DFT results

crystal & space group & case & experiment & method & remark & result \\
\hline
MoHfN$_2$ & Pnma & - & - & optPBE-vdW & doubtful: it includes the strain energy of another functional's geometry & formation energy -1.24 eV per atom \\
K$_2$TeBr$_4$I$_2$ & C2/m & (001)-oriented surface, 19.3 Å thick film & - & vdW-DF-cx & - & electron affinity 3.91 eV \\
AgNiMg$_2$ & Fm-3m & (110)-oriented surface, 11.1 Å thick film & - & r²SCAN & - & work function 4.06 eV \\
NaLiRaSnSe4 & I-4 & - & - & HSE & - & volume 29.4 Å³ per atom \\
LiMoOsAl & F-43m & neutral Al-on-Li antisite, 32-atom cell, from the pure elements & - & GGA-PBEsol & - & formation energy 0.11 eV \\
CaPS$_3$ & - & carbon substitutional on phosphorus in a sheet, site fraction 1/6 & - & HSE & doubtful: the cell's symmetry or starting geometry may have kept it from a lower structure & mean distance from the doped site to its 4 nearest neighbours 1.811 Å \\
CdZn4S2Te3 & Cm & (010) surface, 8.3 Å film & - & HISS & - & electron affinity 3.23 eV \\
CuBaBSe$_3$ & C2/m & (100)-oriented surface, 15.4 Å thick film & - & HSE & doubtful: it includes the strain energy of another functional's geometry & surface energy 0.29 J/m² \\
FeC$_6$N$_6$H$_8$O$_2$ & C2/m & silicon substitutional on nitrogen (next to 2 C), site fraction 1/12 & - & HSE & - & computed gap between filled and empty levels 1.499 eV; net spin moment of the cell 7 μB; largest spin moment on one atom 3.626 μB \\
Mo$_3$TaS$_6$Te$_2$ & Cm & - & - & r²SCAN+D3(BJ) & - & formation energy -0.89 eV per atom \\
Sn$_3$AuNa$_2$ & P6$_3$/mmc & neutral tin-on-gold antisite defect, vs. pure elements, 24 atoms/cell & - & HSE & doubtful: it includes the strain energy of another functional's geometry & formation energy 1.33 eV \\
Cu$_4$Pt$_5$ & I4/mmm & (100)-oriented surface, 4.0 Å thick film & - & MEAM (force field) & - & surface energy 1.56 J/m² \\
CsAuF6 & R-3m & (11-20) surface, 8.1 Å film & - & r²SCAN+rVV10 & - & computed smallest direct gap 2.963 eV \\
Sc$_2$MgSe & R-3m & (11-20)-oriented surface, 3.6 Å thick film & - & r²SCAN & - & mean distance to the nearest neighbour 2.764 Å; distance between the film's outermost nuclei 3.030 Å; shortest distance between two atoms 2.645 Å \\
Pt$_9$Ge$_5$As & Pm & closely spaced dopants & - & r²SCAN & doubtful & interaction energy of the pair (negative for attraction) 0.055 eV \\
Au$_2$Pd$_5$V & I4/mmm & (100)-oriented surface, 9.8 Å thick film & - & HSE & - & net magnetic moment 0.23 μB per atom \\
W$_3$P & C2 & sulfur substitutional on phosphorus, site fraction 1/8 & - & vdW-DF-C09 & doubtful: it includes the strain energy of another functional's geometry & substitution energy 0.85 eV \\
Al$_6$Cu$_3$Ir & - & slab cut parallel to the (11-20) plane, about 8 Å thick, with cobalt in place of the outermost aluminum & - & HISS & - & density of states within about 0.2 eV of the Fermi level 0.264 states/eV per atom; spin polarisation near the Fermi level 1.18 %; largest spin moment on one atom 2.052 μB \\
Ti3MoGa2 & P4/mmm & - & - & HSEsol & - & computed band gap 0.00 eV \\
Sc$_3$CAs & Cmcm & (100)-oriented surface, 3.5 Å thick film & - & SOGGA & - & density of states within about 0.2 eV of the Fermi level 1.197 states/eV per atom \\
rock-salt UN & - & - & shear modulus 97 GPa, Young's modulus 261.84 GPa (293 K), Poisson's ratio 0.25 (ceramic, sintered, corrected for porosity) & MACE-MPA-0 (machine-learned potential) & - & shear modulus (Hill average) 71.52 GPa; Young's modulus (Hill average) 192.1 GPa; elastic constant C11 339.1 GPa; elastic constant C12 135.6 GPa; elastic constant C44 56.31 GPa; Poisson's ratio (Hill average) 0.343 \\
Ti4CrAlN2 & P-6m2 & (11-20) surface, 5.9 Å film & - & PET-OMat-S (machine-learned potential) & - & surface energy 1.98 J/m² \\
Mg$_3$Ba & P6$_3$/mmc & (0001)-oriented surface, 10.7 Å thick film & - & HSE & - & computed band gap 0.00 eV \\
SnTlCl$_3$ & R-3 & gallium substitutional on tin, site fraction 1/6 & - & RS-DDH & - & computed gap between filled and empty levels 2.004 eV; net spin moment of the cell 1 μB; largest spin moment on one atom 0.425 μB \\